Bi2Te2S in R-3m by the study of doping limits (r²SCAN+rVV10, against HSE06's band edges) => p-type Fermi-level pinning energy above the valence-band maximum -0.02 eV, EC − EF at the n-type doping limit -0.25 eV
Ba2SmGaS5 in Ima2 by the study of doping limits (r²SCAN, against HSE06's band edges) => p-type Fermi-level pinning energy above the valence-band maximum 0.62 eV, EC − EF at the n-type doping limit 1.29 eV, lower of the two doping limits, each measured into the gap from its band edge 0.62 eV
CaBe2P2 in P-3m1 by the study of doping limits (r²SCAN+rVV10, against HSE06's band edges) => p-type Fermi-level pinning energy above the valence-band maximum -0.85 eV, EC − EF at the n-type doping limit -0.31 eV
CuSc5O8 in C2 by the study of doping limits (r²SCAN, against HSE06's band edges) => p-type Fermi-level pinning energy above the valence-band maximum -0.41 eV, EC − EF at the n-type doping limit 4.48 eV
Ca6N2Te3 in R-3c by the study of doping limits (r²SCAN, against HSE06's band edges) => p-type Fermi-level pinning energy above the valence-band maximum 0.41 eV, EC − EF at the n-type doping limit 0.05 eV
K2TlSc3O6 in C2/m by the study of doping limits (r²SCAN, against HSE06's band edges) => p-type Fermi-level pinning energy above the valence-band maximum 0.28 eV, EC − EF at the n-type doping limit 3.05 eV
ordered Ga0.5Al15.5Sb19 in R3 by the study of doping limits (r²SCAN+rVV10, against HSE06's band edges) => p-type Fermi-level pinning energy above the valence-band maximum 0.44 eV, EC − EF at the n-type doping limit 0.20 eV, lower of the two doping limits, each measured into the gap from its band edge 0.20 eV
Al2Si34C35O in Amm2 by the study of doping limits (r²SCAN, against HSE06's band edges) => p-type Fermi-level pinning energy above the valence-band maximum 0.74 eV, EC − EF at the n-type doping limit 0.86 eV, lower of the two doping limits, each measured into the gap from its band edge 0.74 eV
β-GaSe in P63/mmc by the study of doping limits (r²SCAN+rVV10, against HSE06's band edges) => p-type Fermi-level pinning energy above the valence-band maximum -0.80 eV
ordered Cd0.25Zn0.75S in P-43m by the study of doping limits (r²SCAN+rVV10, against HSE06's band edges) => p-type Fermi-level pinning energy above the valence-band maximum -0.21 eV, EC − EF at the n-type doping limit 0.00 eV
CuBSeS in Pna21 by the study of doping limits (r²SCAN, against HSE06's band edges) => p-type Fermi-level pinning energy above the valence-band maximum -0.70 eV, EC − EF at the n-type doping limit 1.93 eV
PbMgSe2 in R-3m by the study of doping limits (r²SCAN+rVV10, against HSE06's band edges) => p-type Fermi-level pinning energy above the valence-band maximum -0.97 eV, EC − EF at the n-type doping limit 0.37 eV
MgTe in Pm-3n by the study of doping limits (r²SCAN, against HSE06's band edges) => p-type Fermi-level pinning energy above the valence-band maximum -0.14 eV, EC − EF at the n-type doping limit -0.03 eV, larger of the n-type and p-type doping limits -0.03 eV
ordered Ga0.2Al0.8P in P21 by the study of doping limits (r²SCAN, against HSE06's band edges) => p-type Fermi-level pinning energy above the valence-band maximum -0.39 eV, EC − EF at the n-type doping limit -0.29 eV, larger of the n-type and p-type doping limits -0.29 eV
Si6Se in Cmcm by the study of doping limits (r²SCAN+rVV10, against HSE06's band edges) => p-type Fermi-level pinning energy above the valence-band maximum -1.13 eV, EC − EF at the n-type doping limit -0.95 eV
ditin trioxide in R-3 by the study of doping limits (r²SCAN+rVV10, against HSE06's band edges) => p-type Fermi-level pinning energy above the valence-band maximum 0.38 eV
B1 strontia by the study of doping limits (r²SCAN, against HSE06's band edges) => p-type Fermi-level pinning energy above the valence-band maximum 0.19 eV, EC − EF at the n-type doping limit -0.35 eV
TiO2 in C2/m by the study of doping limits (r²SCAN, against HSE06's band edges) => p-type Fermi-level pinning energy above the valence-band maximum 1.62 eV
Mg2SiTe4 in I-4 by the study of doping limits (r²SCAN+rVV10, against HSE06's band edges) => p-type Fermi-level pinning energy above the valence-band maximum 0.38 eV, EC − EF at the n-type doping limit 0.48 eV, lower of the two doping limits, each measured into the gap from its band edge 0.38 eV
rock-salt strontium monoselenide by the study of doping limits (r²SCAN+rVV10, against HSE06's band edges) => p-type Fermi-level pinning energy above the valence-band maximum -0.57 eV, EC − EF at the n-type doping limit -1.43 eV
ordered In0.5Ga0.5As in Pmc21 by the study of doping limits (r²SCAN+rVV10, against HSE06's band edges) => p-type Fermi-level pinning energy above the valence-band maximum -0.96 eV, EC − EF at the n-type doping limit -0.69 eV
Cu3Mg2SbO6 in C2/m by the study of doping limits (r²SCAN, against HSE06's band edges) => p-type Fermi-level pinning energy above the valence-band maximum -0.91 eV
ordered CdTe0.5S0.5 in R3m by the study of doping limits (r²SCAN, against HSE06's band edges) => p-type Fermi-level pinning energy above the valence-band maximum -0.44 eV, EC − EF at the n-type doping limit -0.87 eV
KSbO2 in C2/c by the study of doping limits (r²SCAN+rVV10, against HSE06's band edges) => p-type Fermi-level pinning energy above the valence-band maximum 0.25 eV